Simulation summary

When TiGeSi (No. 15) is calculated with PET-OMat-S (machine-learned potential), the volume is 15.2 Å³/atom.